formula  symmetry  system  functional  remark  result
zircon-type hafnium silicate  -  Al-for-Si substitution neighboring a N-for-O substitution, charge +3, spin 1/2, about C1 symmetry, nucleus: O with 1 Si at 1.63 Å and 2 Hf at 2.11 to 2.33 Å, 2.85 Å from the atom with the most spin  r2SCAN on HSE06 geometries  in a test radical the isotropic part was over 25% off the all-electron value  ¹⁷O isotropic hyperfine coupling constant -4.75 MHz; ¹⁷O dipolar hyperfine coupling T (A∥ = a_iso + 2T) -2.06 MHz
clean MgO(100)  -  ligand transfer O* + MoF6 → O-MoF5* + F*, which hands F to a top Mg atom (originally bonded to 5 O), 1.41 nm² surface cell  r2SCAN+rVV10  -  QTAIM charge of the reacting Mg atom in the transition state 1.76 e; QTAIM charge of the reacting O atom in the transition state -1.21 e; QTAIM charge of the reacting Mo atom in the transition state 3.08 e; QTAIM charge of the reacting F atom in the transition state -0.87 e
Ta2C  P-3m1  Zr on Ta's site  PBEsol on r2SCAN geometries  not checked against measurements  Zr impurity formation energy, referenced to bulk Zr and bulk Ta 0.26 eV
wurtzite aluminum nitride  P6₃mc  Ti-for-Al substitution neighboring the H interstitial, net spin moment: 1 μB for charge +1, 0 μB for charge 0, metastable defect configuration for charge +1  HISS  one charge is never the lowest (negative U); such values missed their lab check  energy released on relaxing charge state +1 from the equilibrium geometry of charge state 0 to its own 1.11 eV; dimensionless Huang–Rhys coupling constant S for the defect relaxing in charge state +1 from its charge 0 geometry 15; effective phonon energy at charge +1, +1/0 configuration coordinate 68 meV; energy released on relaxing charge state 0 from the equilibrium geometry of charge state +1 to its own 1.42 eV; dimensionless Huang–Rhys coupling constant S for the defect relaxing in charge state 0 from its charge +1 geometry 17; effective phonon energy at charge 0, +1/0 configuration coordinate 78 meV